Q: What does HSE06 give for Ca on Ba's site in tetragonal BaTiO3 [P4mm] (remark: the perfect host is probably unstable at 0 K)?
A: The distance from the Ca atom to its nearest neighbour, O (charge +2) is 2.39 Å, the displacement of the Ca atom from the lattice site (charge +2) is 0.42 Å, the distance from the Ca atom to its nearest neighbour, O (charge 0) is 2.43 Å and the displacement of the Ca atom from the lattice site (charge 0) is 0.41 Å.

Task: estimate the DD-RSH-CAM result for Ca on Si's site in Si2ON2 [Cmc21] (remark: this charge state isn't settled).
Answer: distance from the Ca atom to its nearest neighbour, O (charge +1) 2.09 Å and displacement of the Ca atom from the lattice site (charge +1) 2.57 Å

Q: What does r2SCAN give for a Ca atom occupying a Ga lattice site in alpha-Ga₂O₃?
A: The distance from the Ca atom to its nearest neighbour, O (charge +1) is 2.13 Å, the displacement of the Ca atom from the lattice site (charge +1) is 0.12 Å, the distance from the Ca atom to its nearest neighbour, O (charge 0) is 2.13 Å, the displacement of the Ca atom from the lattice site (charge 0) is 0.23 Å, the distance from the Ca atom to its nearest neighbour, O (charge -1) is 2.14 Å and the displacement of the Ca atom from the lattice site (charge -1) is 0.15 Å.

Q: What does HSE06 give for a Ca atom occupying a Zr lattice site in ordered Hf₀.₅Zr₀.₅O₂ [P-1, triclinic] (an ordered alloy)?
A: The distance from the Ca atom to its nearest neighbour, O (charge -2) is 2.20 Å and the displacement of the Ca atom from the lattice site (charge -2) is 0.06 Å.

Q: What does r2SCAN give for a Ca atom occupying a Ge lattice site in alpha-quartz GeO₂ (remark: this charge state isn't settled)?
A: The distance from the Ca atom to its nearest neighbour, O (charge -1) is 2.28 Å, the displacement of the Ca atom from the lattice site (charge -1) is 1.11 Å, the distance from the Ca atom to its nearest neighbour, O (charge -2) is 2.21 Å and the displacement of the Ca atom from the lattice site (charge -2) is 0.17 Å.